DFT results

When C on O's site next to Sn on Hf's site in monoclinic HfO2 (P21/c) (charge +1, spin 1/2, on the O site with 3 Hf at a mean 2.08 Å, about C1 symmetry, nucleus: Hf with 7 O at 2.04 to 2.25 Å, 3.07 Å from the atom with the most spin) is calculated with HSE06 hybrid DFT (remark: this charge is never the stable one), the Voronoi spin population of the atom is 0.007 electrons, the s contribution to the site's PAW-sphere spin magnetisation is 0.001 electrons, the p-projected spin magnetization within the atom's PAW sphere is 0.001 electrons and the d-orbital spin population in the atom's PAW sphere is 0.006 electrons.